Simulation summary

Be2Si2AsP3 (space group C2) by r2SCANh → volume 17.1 Å^3/atom
Sr₂TmBiO₆ (space group P2₁/c), (113̄)-oriented surface by r2SCAN → surface energy σ 1.28 J/m²
Ho₂SiI₂ (space group R3̄m) by HSE06+D3 → HSE06-BTE average κ_lat at room temperature with no isotope scattering 6.01 W/mK
Th₂N₂Se (space group P3̄m1) by r2SCAN → largest principal value of the r2SCAN BTE lattice thermal conductivity tensor at room temperature 19.07 W/mK
Mn₂CoAl (space group Fm3̄m) by r2SCAN → heat of formation -0.32 eV atom⁻¹
SnGe₂Si (space group I4̄2d) by r2SCAN → mass density 4.92 g/cm3, decomposition energy (negative if stable) 38 meV atom⁻¹, cohesive energy (E_coh) 3.88 eV atom⁻¹
SrCaMn(PO₄)₂ (space group P1̄) by r2SCAN+U → shear modulus μ 37 GPa, modulus of elasticity in tension 96 GPa
Ta8CN7 (space group Fm-3m) by r2SCAN → width of the energy window where the principal components of Re ε differ in sign 0.00 eV, C* value in CIELAB colour space 2, lightness in CIE L*a*b* colour space 93.6, red–green coordinate a* 1, colour coordinate b* 1, minimum plasma frequency over polarization directions 7.89 eV
La₃Rh₄Ge₄ (space group Immm) by r2SCAN → volume 20.5 Å^3/atom
PbPdF4 (space group I4/mcm) by PBE0 → volume 15.9 Å^3/atom
manganese(II) titanate-II by r2SCAN+U → mean free path at which the normalized cumulative κph reaches 0.5 at room temperature in r²SCAN+U BTE calculations 39.4 nm, four-phonon scattering fraction for heat-carrying modes at room temperature from the Boltzmann transport equation with r2SCAN+U 6.0 %
BaCaTi₂O₆ (space group I4mm) by r2SCAN+rVV10 → mass density 5.00 g/cm3, decomposition energy (negative if stable) 50 meV atom⁻¹, cohesive energy (E_coh) 6.59 eV atom⁻¹